{"formula": "SiMe3(OH) adsorbed on bare Rh(111)", "case": "adsorbed without dissociation, 1.01/nm²", "xc": "r2SCAN+rVV10", "shortest O-Rh bond length between adsorbate and surface [Å]": 2.21, "largest change in Si-O bond length on adsorption [Å]": 0.041, "largest change in Si-C bond length on adsorption [Å]": -0.015}